DFT results

crystal	space group	system	functional	remark	γ_surf [J/m^2]
Nb2O2F3	C2/c	(100) surface	DFT (r2SCAN)	may be polar	0.93